Within PBE0-D3(BJ) on r2SCAN+rVV10 geometries, the reaction C=C + HBr → C(Br)-CH of one molecule with one C=C bond in C96H54 model of a-C:H at 36 at% H (at one 1.34 Å bond picked as typical, with the attacked C bonded to 1 H and 2 C, and the double bond's other C to 3 C at angles of 113° and 127° to the bond) (remark: barely checked against measurements; the glass is a bond-switching model; probably about 0.2 eV too low, to judge by coupled cluster on molecules; the highest of 2 saddles) is found to have a transition state energy ETS (referenced to the free gas and pristine glass) of 1.71 eV.

C at the Σ3 (112)[1-10] symmetric tilt grain boundary in fcc Ir (interstitial, 1.38 solute atoms per nm²) was studied in r2SCAN + Landauer transport (remark: this method missed its lab check on pure metals' clean boundaries; may not be converged), where its impurity-induced excess boundary resistance (resistance × area) equals -0.022 fΩ m², its Sharvin-corrected specific resistance equals 0.552 fΩ m², its mean probability of electron backscattering at the interface equals 52.4 % and its Landauer conductance per unit area equals 0.9487 ×10¹⁵ S/m².

Within TASK on r2SCAN+rVV10 geometries, rhenium-doped 2H-MoS2 (P63/mmc) at a doping level of 5.8×10²⁰ atoms/cm³ (3.12% Mo-site substitution) (neutral dopants periodically arranged in the layered bulk, cell fixed to the undoped r2SCAN+rVV10 one, spin-orbit interaction omitted) (remark: the same calculation in HSE06 missed its lab check) is found to have an electron optical mass (pristine host, rigid-band model, same carrier concentration) of 0.734 mₑ and an unscreened plasma frequency ħω_p (rigid-band model of the undoped host, same electron density) of 1.04 eV.

Within LAK on r2SCAN+rVV10 geometries, titanium-doped 2H-MoTe2 (P63/mmc) at a doping level of 5.4×10²⁰ atoms/cm³ (4.17% Mo-site substitution) (bulk layered, fixed cell of the undoped crystal (r2SCAN+rVV10), periodic neutral dopants, C2v site, SOC excluded) (remark: not checked against measurements; another form is close in energy, and other methods may prefer it) is found to have a magnetic moment per impurity atom of 2 μ_B, a magnetic moment of the titanium atom of 0.16 μ_B and a magnetic moment on the atoms neighboring Ti of -0.10 μ_B.